{"formula": "Mn2SnO4", "sg": "P4322", "case": "temperature: 300, mass of: Sn, mass: 47.9", "xc": "Boltzmann equation in r2SCAN+U, with Sn's mass set to 47.9", "r2SCAN+U BTE mode-averaged phonon linewidth normalized by frequency at 300 K with mass substitution on one element [%]": 1.79, "interband tunnelling share of the lattice thermal conductivity at 300 K (Boltzmann equation, r²SCAN+U, modified mass for one element) [%]": 5.31, "4ph share of the total scattering rate of heat-carrying phonons at 300 K (r2SCAN+U phonon BTE, mass substitution on one element) [%]": 4.4, "phonon MFP at 50% κ_L accumulation at 300 K from the r2SCAN+U BTE with the atomic mass of one element modified [nm]": 142.8}
{"formula": "Mn12Ge5", "sg": "R32", "case": "(12-32) surface", "xc": "r2SCAN", "surface energy σ [J m⁻²]": 1.32}
{"formula": "Ca3Rh2Bi3", "sg": "P4/mmm", "xc": "r2SCAN+rVV10", "heat of formation [eV per atom]": -0.72}
{"formula": "Ac2Be2O5", "sg": "C2/c", "case": "(100) surface", "xc": "r2SCAN", "surface energy σ [J m⁻²]": 1.11}
{"formula": "Zr5Sb3O", "sg": "P63/mcm", "case": "compare: mixture", "xc": "BEEF-vdW", "energy of formation ΔE_f at the BEEF-vdW level [eV per atom]": -1.063, "formation energy uncertainty from the BEEF-vdW ensemble [eV per atom]": 0.144, "ensemble spread of the energy of decomposition into competing phases [meV/atom]": 19, "share of ensemble functionals that energetically favor it over the mixture of competing phases [%]": 0.00}
{"formula": "Cu2InAlS4", "sg": "I-4", "xc": "PBEsol, with HSE06's band energies", "relative contribution of acoustic modes to the resistivity of holes, to the nearest 5% [%]": 15, "τ_m (holes) [fs]": 23, "μ_p ∥ c (uniaxial crystal) [cm²/(V s)]": 31, "hole mobility along the highest-mobility axis (full matrix elements) [cm²/(V s)]": 31, "abs(S) at n_h = 10¹⁸ cm⁻³ (same model) [uV/K]": 600, "hole DOS effective mass from the HSE06 band structure [m0]": 2.31}
{"formula": "(0001)-oriented Sn2Li5 surface", "sg": "R-3m, rhombohedral", "xc": "r2SCAN+rVV10", "work function Φ [eV]": 2.55}
{"formula": "cubic perovskite MoBaO3", "sg": "Pm-3m, cubic", "xc": "r2SCAN", "ρ [g/cm^3]": 7.01, "ΔE vs. competing phases [meV/atom]": -24, "cohesive energy (E_coh) [eV per atom]": 5.88, "DOS at E_F [per eV per atom]": 0.31, "experiment": "density 7.08 g/cm³ (cubic perovskite, theoretical density)"}
{"formula": "NbLa2KO6", "sg": "C2/m, monoclinic", "xc": "Boltzmann equation in the hybrid HSE06", "proportion of lattice thermal conductivity due to interband phonon tunnelling at 300 K (Boltzmann transport, HSE06) [%]": 13.17, "κ_ph anisotropy ratio (max/min, 300 K, HSE06-BTE)": 1.61, "lattice thermal conductivity along the least conductive direction at 300 K (BTE, HSE06) [W m-1 K-1]": 2.53, "mean relative phonon linewidth at 300 K (BTE, HSE06) [%]": 2.62, "directionally averaged HSE06 κ_L at 300 K [W m-1 K-1]": 3.34}
{"formula": "FeMnY2O6", "sg": "P21/c, monoclinic", "xc": "r2SCAN", "ρ [g/cm^3]": 5.69, "ΔE vs. competing phases [meV/atom]": 6}
{"formula": "chalcopyrite GaLiTe2", "sg": "I-42d, tetragonal", "xc": "strained cells' levels (r2SCAN, without spin-orbit coupling)", "valence-band deformation potential [eV]": 1.1}
{"formula": "SrGeSe2", "sg": "P21/c, monoclinic", "xc": "HSE06", "computed minimum vertical gap between the valence and conduction bands [eV]": 1.99}
{"formula": "Sc2N", "sg": "Fd-3m, cubic", "xc": "r2SCAN", "ρ [g/cm^3]": 3.62, "ΔE vs. competing phases [meV/atom]": 46, "cohesive energy (E_coh) [eV per atom]": 5.70, "DOS at E_F [per eV per atom]": 0.70}
{"formula": "Mg(IO3)2·H2O", "sg": "P21/c, monoclinic", "xc": "r2SCAN0", "computed minimum vertical gap between the valence and conduction bands [eV]": 6.43, "ρ [g/cm^3]": 3.98, "ΔE vs. competing phases [meV/atom]": 29}
{"formula": "Cs3AuGe4", "sg": "Pmmn", "xc": "HSE06", "computed band-gap energy [eV]": 1.34}
{"formula": "tetragonal zircon VBiO4", "sg": "I41/amd, tetragonal", "case": "temperature: 300, grain: 20, mass of: Bi, mass: 140.9", "xc": "Boltzmann equation in r2SCAN, with Bi's mass set to 140.9", "direction-averaged κ_L (20 nm grains, 300 K, r²SCAN phonon BTE, one element's mass changed) [W m-1 K-1]": 1.52}
{"formula": "Sr2LaTa3O11", "sg": "Immm", "xc": "r2SCAN with the gap of HSE06, with independent particles", "maximum principal index of refraction at λ = 633 nm": 2.05}
{"formula": "YScO3", "sg": "Pnma", "xc": "HSE06", "computed band-gap energy [eV]": 6.34, "experiment": "YScO3 (phase not stated): band gap 5.8 eV (film, co-sputtered on Ge)"}
{"formula": "GdKO2", "sg": "R-3m, rhombohedral", "xc": "r2SCAN", "bulk modulus K [GPa]": 84}
{"formula": "MnSeO3", "sg": "Pnma, orthorhombic", "xc": "Boltzmann equation in r2SCAN+U", "κ_C/(κ_P + κ_C) at T = 300 K (r2SCAN+U phonon BTE) [%]": 12.09, "average frequency-normalised phonon broadening at 300 K at the r2SCAN+U level [%]": 3.2}
{"formula": "PdNbTi2", "sg": "P4/mmm, tetragonal", "xc": "r2SCAN", "heat of formation [eV per atom]": -0.32}
{"formula": "(015)-oriented Ni2SrP4 surface", "sg": "Fddd, orthorhombic", "case": "no spin", "xc": "r2SCAN", "surface energy σ [J m⁻²]": 0.90}
{"formula": "NbTi5C5", "sg": "Cm, monoclinic", "xc": "r2SCAN+rVV10", "ρ [g/cm^3]": 5.27, "ΔE vs. competing phases [meV/atom]": -18, "cohesive energy (E_coh) [eV per atom]": 7.33, "DOS at E_F [per eV per atom]": 0.31}
{"formula": "Sr2AuSb", "sg": "Fm-3m", "xc": "r2SCAN", "magnetic moment [μ_B/atom]": 0.00}
{"formula": "Na2KSb", "sg": "Fm-3m, cubic", "xc": "r2SCAN+rVV10", "r2SCAN-BTE κ_l ∥ a at 300 K [W m-1 K-1]": 1.49, "κ_L along b at 300 K (r2SCAN, phonon BTE) [W m-1 K-1]": 1.49, "phonon thermal conductivity along the c axis at 300 K from r2SCAN Boltzmann transport calculations [W m-1 K-1]": 1.49, "MFP below which phonons contribute 50% of κ_lat at 300 K (r²SCAN, BTE) [nm]": 7.0, "r2SCAN-BTE orientationally averaged lattice thermal conductivity at 300 K in the isotopically pure limit [W m-1 K-1]": 1.50, "Γ_4ph/Γ_total of heat-carrying phonons at 300 K (r2SCAN, BTE) [%]": 15.1}
{"formula": "GaTaO4", "sg": "C2/m", "xc": "DD-RSH-CAM with spin-orbit coupling", "offset of the lowest direct gap above the band gap calculated with DD-RSH-CAM [eV]": 0.28}
{"formula": "Zn3Rb2SiAs4", "sg": "C222, orthorhombic", "xc": "perturbation theory (r2SCAN)", "high-frequency dielectric constant ε_∞ used in the AMSET calculation": 8.1}
{"formula": "AlY3O", "sg": "Pm-3m, cubic", "xc": "r2SCAN+U", "cell volume per atom [Å^3/atom]": 21.0}
{"formula": "Tl4SiS4", "sg": "Cc, monoclinic", "xc": "a calculation of effective masses (r2SCAN on HSE06's structure, without spin-orbit coupling)", "DOS effective mass of electrons m_de [m0]": 1.67, "DOS effective mass m_d* for holes [m0]": 1.19, "direction-averaged hole mass [m0]": 1.15, "minimum CB to CB+1 separation ΔE_min around the CBM [eV]": 0.00, "minimum directional electron effective mass [m0]": 0.75, "effective electron mass m_n* in the direction of largest mass [m0]": 1.50}
{"formula": "LiIn5S8", "sg": "F-43m", "case": "(110) surface", "xc": "r2SCAN", "surface energy σ [J m⁻²]": 0.49}
{"formula": "GeO2", "sg": "Pa-3, cubic", "case": "wavelength: 248, thickness: 2000, diameter: 50, bias: 3, gap: HSE06, bands: semilocal, permittivity: 4.8", "xc": "AMSET (on r2SCAN's bands)", "remark": "with an input set by hand", "μ_n (photodiode) [cm²/(V s)]": 554.2, "photodiode hole mobility μ_h [cm²/(V s)]": 10.8}
{"formula": "Be2MgN2", "sg": "P-3m1, trigonal", "xc": "r2SCAN", "ρ [g/cm^3]": 3.09, "ΔE vs. competing phases [meV/atom]": -93, "cohesive energy (E_coh) [eV per atom]": 4.99}